the reaction HCOOH* → HCOO* + H* on Ir(111) precovered with 1.9 acac per nm², 1.61 nm² cell, acac: acetylacetonate by harmonic transition-state theory on RPBE//rev-vdW-DF2 (remark: any barrier to entering the layer is left out) -> log10 of the reactive sticking coefficient at 300 °C, neglecting site blocking by the layer -5.2
the reaction Al(CH3)3* → Al(CH3)2* + CH3* on Mo(110) precovered with 5.3 Cl per nm², 1.12 nm² cell by harmonic transition-state theory on optB88-vdW//rev-vdW-DF2 (remark: the same calculation in rev-vdW-DF2 missed its lab check on clean surfaces' barriers; the layer rearranges into a higher form than its reference, and a lower one may exist; may be too fast, as any rise to the separated fragments isn't counted) -> log10 of the reactive sticking coefficient at 300 °C, neglecting site blocking by the layer 0.0
surface reaction HCOOH* → HCO* + OH* on Ru(0001) precovered with 1.3 (Cp)/nm², slab cell with a surface area of 1.59 nm² by harmonic transition-state theory on r2SCAN+rVV10//rev-vdW-DF2 (remark: the same calculation in rev-vdW-DF2 missed its lab check on clean surfaces' barriers; any barrier to entering the layer is left out) -> log10 of the reactive sticking coefficient at 300 °C, neglecting site blocking by the layer 0.0
elementary step RhCl(CO)2* → Rh(CO)2* + Cl* on H-covered Rh(211) with 11.2 preadsorbed H atoms per nm², slab cell with a surface area of 1.07 nm² by harmonic transition-state theory on r2SCAN+rVV10//rev-vdW-DF2 (remark: the same calculation in rev-vdW-DF2 missed its lab check on clean surfaces' barriers; the barrier may be too high, as the path starts above the reactants' lowest state; any barrier to entering the layer is left out; the slab's lower magnetic state isn't used; may be too fast, as any rise to the separated fragments isn't counted) -> log10 of the reactive sticking coefficient at 300 °C, neglecting site blocking by the layer 0.0
the reaction WCl5* → WCl4* + Cl* on Si-terminated tetragonal WSi2(112) precovered with 7.2 H per nm², 1.24 nm² cell by harmonic transition-state theory on RPBE//rev-vdW-DF2 (remark: the surface itself rearranges; the layer rearranges into a higher form than its reference, and a lower one may exist; may be too fast, as any rise to the separated fragments isn't counted) -> log10 of the reactive sticking coefficient at 300 °C, neglecting site blocking by the layer -11.9